Simulation summary

DFT (r2SCAN) gives SrInGa2 [Pnma] a cell volume per atom of 24.9 Å3/atom.